First-principles data

* XeC2O4F2 (space group C2/m), -4.5% equibiaxial strain in (100), other strain components zero: r2SCAN+D3(BJ) strain energy per atom 9.900 meV per atom, average in-plane stress (tensile positive) -1.772 GPa
* Sc5AgS8 (space group F-43m), +1% biaxial strain in the (111) plane: PBEsol strain energy per atom 1.370 meV per atom, average in-plane stress (tensile positive) 1.095 GPa
* lead cadmium telluride Pb4CdTe5 (space group I4/mmm), (001)-plane biaxial strain: +1%: GFN1-xTB (tight binding) strain energy per atom 4.748 meV per atom, average in-plane stress (tensile positive) 2.385 GPa
* Ag-Cu compound Ag5Cu3 (space group Amm2), uniaxial ε_[010] = +1.6%, ε⊥ = 0: EAM (force field) strain energy per atom 1.774 meV per atom, uniaxial stress σ (positive in tension) 2.238 GPa
* Bi2Sb2SeTe5 (space group Cm), applied [100]–[010] shear of +3%: r2SCAN+D3(BJ) strain energy per atom 2.551 meV per atom, shearing stress 0.832 GPa
* Hg3Zn3Se4Te2 (space group P3m1), +3% equibiaxial strain in (0001), other strain components zero: PBEsol strain energy per atom 15.41 meV per atom, average in-plane stress (tensile positive) 3.057 GPa
* Al5GaP5As (space group Pmm2), applied [001]–[010] shear of +4.5%: PET-OMAD-S (machine-learned potential) strain energy per atom 7.040 meV per atom, shearing stress 2.428 GPa
* Ti-Cu-Ga compound TiCu2Ga5 (space group I4/mmm), (001)-plane biaxial strain: -0.5%: PET-OMAD-S (machine-learned potential) strain energy per atom 0.259 meV per atom, average in-plane stress (tensile positive) -0.555 GPa
* gallium telluride Ga2Te5 (space group I4/m), +3% [100] uniaxial strain: r2SCAN strain energy per atom 3.030 meV per atom, uniaxial stress σ (positive in tension) 1.042 GPa
* Lu2C2N4O (space group C2/c), -1.5% equibiaxial strain in (001), other strain components zero: PBEsol strain energy per atom 5.608 meV per atom, average in-plane stress (tensile positive) -4.808 GPa
* S (space group Pnnm), +3% equibiaxial strain in (001), other strain components zero: rev-vdW-DF2 strain energy per atom 2.982 meV per atom, average in-plane stress (tensile positive) 0.635 GPa
* lanthanum iron rhodium germanide La2FeRhGe4 (space group Amm2), (010)-plane biaxial strain: +0.75%: MACE-MPA-0 (machine-learned potential) strain energy per atom 1.180 meV per atom, average in-plane stress (tensile positive) 1.218 GPa
* yttrium titanium nitride YTi2N3 (space group I4/mmm), +2% equibiaxial strain in (001), other strain components zero: PET-OMat-S (machine-learned potential) strain energy per atom 13.20 meV per atom, average in-plane stress (tensile positive) 8.792 GPa
* VSe (space group P63/mmc), +0.8% uniaxial strain along [1-100]: SevenNet-l3i5 (machine-learned potential) (remark: not the ground state) strain energy per atom 0.281 meV per atom, uniaxial stress σ (positive in tension) 0.636 GPa
* Ti-Pt compound TiPt8 (space group I4/mmm), -1% [001] uniaxial strain: EAM (force field) strain energy per atom 0.538 meV per atom, uniaxial stress σ (positive in tension) -1.159 GPa
* ordered HgSe0.75Te0.25 (space group R3m), (0001)-plane biaxial strain: +2%: CHGNet 0.3.0 (machine-learned potential) strain energy per atom 0.970 meV per atom, average in-plane stress (tensile positive) 0.345 GPa
* Sr-Cu-Al compound Sr2Cu2Al (space group R-3m), (0001)-plane biaxial strain: -2.4%: r2SCAN (remark: doubtful) strain energy per atom 13.13 meV per atom
* rosiaite-type PbSb2O6, uniaxial ε_[1-100] = +1.5%, ε⊥ = 0: SevenNet-l3i5 (machine-learned potential) strain energy per atom 2.115 meV per atom, uniaxial stress σ (positive in tension) 2.933 GPa
* indium tungsten oxide In6WO12 (space group R-3), applied [1-100]–[0001] shear of +5.4%: PET-OMAD-S (machine-learned potential) strain energy per atom 8.517 meV per atom, shearing stress 4.089 GPa
* Co-Pd compound CoPd2 (space group Immm), (001)-plane biaxial strain: +1.5%: MEAM (force field) strain energy per atom 8.802 meV per atom, average in-plane stress (tensile positive) 6.826 GPa
* ordered Cd0.25Zn0.75O (space group R-3m), (0001)-plane biaxial strain: +2%: PBEsol+U strain energy per atom 5.919 meV per atom, average in-plane stress (tensile positive) 5.336 GPa
* La8As4Sb3P (space group I4/mmm), +3% uniaxial strain along [001]: SOGGA strain energy per atom 11.74 meV per atom, uniaxial stress σ (positive in tension) 4.055 GPa
* Nb-Ru-Co compound NbRuCo4 (space group F-43m), (111)-plane biaxial strain: +0.75%: PBEsol strain energy per atom 1.535 meV per atom, average in-plane stress (tensile positive) 3.100 GPa
* Ta-Al-W compound Ta4AlW5 (space group P4/mmm), (100)-plane biaxial strain: -2.4%: EAM (force field) strain energy per atom 18.75 meV per atom, average in-plane stress (tensile positive) -7.338 GPa
* hafnium vanadium molybdenum nitride HfVMo2N4 (space group P3m1), (0001)-plane biaxial strain: -0.5%: SevenNet-0 (machine-learned potential) strain energy per atom 0.831 meV per atom, average in-plane stress (tensile positive) -2.609 GPa
* copper cadmium tin telluride Cu2CdSnTe4 (space group I-42m), -1.5% [100] uniaxial strain: SOGGA strain energy per atom 0.700 meV per atom, uniaxial stress σ (positive in tension) -0.481 GPa
* BaIn2O4 (space group P21/m), +1.6% biaxial strain in the (100) plane: r2SCAN strain energy per atom 4.378 meV per atom, average in-plane stress (tensile positive) 2.935 GPa
* ordered Cd0.625Hg0.375S (space group P3m1), (11-20)-plane biaxial strain: -1.6%: PBEsol strain energy per atom 3.287 meV per atom, average in-plane stress (tensile positive) -1.195 GPa
* BaCu2O2 (space group I41/amd), -3% biaxial strain in the (110) plane: LDA strain energy per atom 11.60 meV per atom, average in-plane stress (tensile positive) -4.062 GPa
* barium copper telluride BaCuTe2 (space group P4/nmm), (001)-plane biaxial strain: +1%: PET-MAD-S 1.6 (machine-learned potential) strain energy per atom 1.464 meV per atom, average in-plane stress (tensile positive) 0.742 GPa
* barium strontium gold oxide Ba3SrAu2O (space group C2/m), -1% [010] uniaxial strain: MACE-MPA-0 (machine-learned potential) strain energy per atom 0.416 meV per atom, uniaxial stress σ (positive in tension) -0.401 GPa
* Pt-Al compound Pt2Al (space group Pnma), (100)-plane biaxial strain: +1.5%: PET-OMat-S (machine-learned potential) strain energy per atom 6.344 meV per atom, average in-plane stress (tensile positive) 4.462 GPa